DFT results

BaGd2Si3O10 (space group P21/m, monoclinic) by an estimate of Ce³⁺'s light (r2SCAN+U ΔSCF and a learned potential's force constants) -> estimated Stokes shift of the Ce³⁺ emission 0.34 eV, est. emission FWHM per band (Ce³⁺ doublet, 300 K) 234 meV
SrSc4Si5O17 (space group P21/m) by an estimate of Ce³⁺'s light (r2SCAN+U ΔSCF and a learned potential's force constants) -> estimated Stokes shift of the Ce³⁺ emission 0.72 eV, est. emission FWHM per band (Ce³⁺ doublet, 300 K) 340 meV